Task: estimate the r²SCAN+rVV10 result for Ag4CdCl8 (R-3, No. 148).
Answer: shortest Ag–Cl distance 2.53 angstrom and shortest Cd–Cl distance 2.64 angstrom

Task: estimate the r²SCAN+rVV10 result for SrLa4Bi5 (Immm).
Answer: ρ × λ (worst axis) 56.6 ×10⁻¹⁶ Ω m²

Q: What does HSE06 hybrid DFT give for Th2N2Te (I4/mmm)?
A: The calculated Eg^dir is 2.38 eV, the calculated E_gap with SO coupling is 1.95 eV and the calculated direct band gap with SOC is 2.05 eV.

Q: What does r2SCAN meta-GGA give for BaNi2Sb2 (I4/mmm, No. 139)?
A: The real part of the relative permittivity at 633 nm is -1.4 and the optical dielectric constant (imaginary part, 633 nm) is 9.2.

Q: What does r2SCAN meta-GGA give for SrY3(BO3)4 (R32, No. 155) (remark: metallic, and in good metals electrons carry most of the heat)?
A: The Pugh's ratio B/G is 3.75, the longitudinal elastic wave velocity (vl) is 6.40 km/s, the transverse wave speed cT is 2.84 km/s, the Debye sound velocity vD is 3.21 km/s, the θ_Debye is 407 K and the lower limit of lattice thermal conductivity is 1.2 W m-1 K-1.

Task: estimate the r²SCAN+U result for calcium ferrite (Pmmn, No. 59).
Answer: hole effective mass along the a axis 0.71 m_0 and hole eff. mass (c direction) 6.0 m_0

Task: estimate the r²SCAN+rVV10 result for CsK2Ca2Cl7 (I4/mmm, No. 139).
Answer: shortest Ca–Cl distance 2.64 angstrom, shortest K–Cl distance 3.01 angstrom and shortest Cs–Cl distance 3.76 angstrom

Q: What does r²SCAN+U+rVV10 give for LiFe3Cl8 (C2/m, No. 12)?
A: The hole density-of-states effective mass is 6.1 m_0, the Nv at 300 K is 3.8e+20 cm^-3 and the separation of the two highest valence bands in the VBM spin channel is 0.12 eV.